{"compound": "trigonal HfTa₃C₂As₂", "space_group": "No. 156", "system": "(112̄0)-oriented surface, film thickness 6.6 Å", "method": "HISS", "computed band gap E_g [eV]": 0.0}
{"compound": "rhombohedral LuBiO₃", "space_group": "No. 161", "system": "(112̄0)-oriented surface, film thickness 8.8 Å", "method": "HSE06", "EA [eV]": 3.0}
{"compound": "cubic Sr₃Ta₄O₁₂", "space_group": "No. 204", "system": "neutral interstitial B atom, simulation box of 38 atoms", "method": "HSE06", "near-Fermi-level density of states (DOS, window half-width ≈ 0.4 eV) [states/eV per atom]": 0.136}
{"compound": "tetragonal ordered AlP₀.₄Sb₀.₆", "space_group": "No. 119", "system": "(100)-oriented surface, film thickness 6.2 Å", "method": "r2SCAN", "surface energy γ [J/m^2]": 0.8}
{"compound": "monoclinic ordered Ga₀.₃₇₅Al₀.₆₂₅P₀.₆₂₅As₀.₃₇₅", "space_group": "No. 8", "system": "neutral vacancy on the P sublattice (site 1 of 5), supercell size: 32 atoms, reference: pure elements", "method": "PBEsol+D3(BJ)", "remark": "doubtful: it includes the strain energy of another functional's geometry", "E_form [eV]": 3.4}
{"compound": "VB3", "space_group": "C2/m", "method": "WC", "near-Fermi-level density of states (DOS, window half-width ≈ 0.4 eV) [states/eV per atom]": 0.190}
{"compound": "Sc3P", "space_group": "Pnma", "method": "PET-OMat-S (machine-learned potential)", "formation energy per atom [eV/atom]": -0.8}
{"compound": "tetragonal Y₄Au₅In", "space_group": "No. 123", "system": "(110)-oriented surface, film thickness 7.5 Å", "method": "PET-MAD-S 1.6 (machine-learned potential)", "surface energy γ [J/m^2]": 1.0}
{"compound": "hexagonal Hf₄CrN₃", "space_group": "No. 194", "method": "MACE-MPA-0 (machine-learned potential)", "compression modulus [GPa]": 196}
{"compound": "tetragonal ordered InP₀.₂As₀.₈", "space_group": "No. 139", "system": "(110)-oriented surface, film thickness 11.2 Å", "method": "optPBE-vdW", "remark": "doubtful: it includes the strain energy of another functional's geometry", "surface energy γ [J/m^2]": 0.4}
{"compound": "tetragonal NbFeNi₂", "space_group": "No. 139", "system": "Zr incorporated on the Nb sublattice, substituted fraction x = 1/9", "method": "r²SCAN+rVV10", "remark": "doubtful: it includes the strain energy of another functional's geometry", "substitutional energy [eV]": -0.3}
{"compound": "trigonal Pb₂SnSeTe₂", "space_group": "No. 156", "system": "(112̄0)-oriented surface, film thickness 4.4 Å", "method": "HSE06", "surface energy γ [J/m^2]": 0.2}
{"compound": "tetragonal Hg₂ZnSTe₂", "space_group": "No. 119", "method": "MS-B86bl", "computed highest occupied to lowest unoccupied eigenvalue gap [eV]": 0.000}
{"compound": "AlB4N5", "space_group": "Imm2", "system": "neutral Al-on-B antisite (site 2 of 2), 50-atom cell", "method": "HSE06", "computed largest gap near E_F [eV]": 4.617, "computed highest occupied to lowest unoccupied eigenvalue gap [eV]": 4.617}
{"compound": "bct In", "method": "PBEsol", "remark": "doubtful: the k-mesh, or the interpolation on it, may be too coarse", "lattice parameter a [Å]": 3.187, "cell length c [Å]": 5.029, "experimental value": "a = 4.594 Å (A6, 293 K)"}
{"compound": "orthorhombic TaPt", "space_group": "No. 51", "system": "(001)-oriented surface, film thickness 19.9 Å", "method": "HSE06", "electron work function [eV]": 3.8}
{"compound": "rhombohedral GaAl₆P₄As₃", "space_group": "No. 160", "system": "neutral vacancy on the As sublattice (site 2 of 3), simulation box of 42 atoms", "method": "r2SCAN", "maximum local spin moment [Bohr magnetons]": 0.113}
{"compound": "orthorhombic ordered Cu₂MgSi₀.₅Ge₀.₅Se₄", "space_group": "No. 38", "method": "LDA", "remark": "doubtful: it includes the strain energy of another functional's geometry", "formation energy per atom [eV/atom]": -0.4}
{"compound": "trigonal Ga₆P₅Sb", "space_group": "No. 156", "system": "In incorporated on the Ga sublattice (site 2 of 6), substituted fraction x = 1/24", "method": "r2SCAN", "lattice parameter a [Å]": 3.935, "cell length c [Å]": 19.51, "⟨d_NN⟩ (dopant site, 4-fold coordination) [Å]": 2.580, "volume change per atom [%]": 1.023}
{"compound": "rhombohedral La₈SnSb₃Te₄", "space_group": "No. 166", "method": "HSE12s", "near-Fermi-level density of states (DOS, window half-width ≈ 0.4 eV) [states/eV per atom]": 0.326}
{"compound": "tetragonal Y₃Ru₂Au", "space_group": "No. 123", "system": "(110)-oriented surface, film thickness 4.8 Å", "method": "r²SCAN+D3(BJ)+SOC", "remark": "doubtful", "near-Fermi-level density of states (DOS, window half-width ≈ 0.2 eV) [states/eV per atom]": 0.628}
{"compound": "tetragonal Al₇As₅Sb₂", "space_group": "No. 119", "system": "neutral vacancy on the Sb sublattice, supercell size: 28 atoms, reference: pure elements", "method": "MACE-MPA-0 (machine-learned potential)", "E_form [eV]": 2.8}
{"compound": "Li4YLu3Pt4Ge4", "space_group": "P-43m", "method": "PBEsol", "formation energy per atom [eV/atom]": -0.9}
{"compound": "CaAg2ZnF8", "space_group": "C2/m", "system": "neutral Cu interstitial, 24-atom cell", "method": "HISS", "total magnetization of the cell [Bohr magnetons]": 3, "maximum local spin moment [Bohr magnetons]": 0.847}